Calculated properties

formula	case	functional	remark	transition-state Bader charge of the reacting Al atom [e]	transition-state Bader charge of the reacting O atom [e]	transition-state Bader charge of the reacting Hf atom [e]	transition-state Bader charge of the reacting C atom [e]
amorphous Al2O3 with 7.2 OH/nm²	reaction HfCp2Me2 → Hf(C5H5)2Me* + Me* (HfCp2Me2 = bis(cyclopentadienyl)dimethylhafnium), A = 1.11 nm² per cell	r²SCAN+rVV10	one patch of a glass that a learned potential made; other bonds change too; the slab has a lower form	2.56	-1.38	2.20	-0.67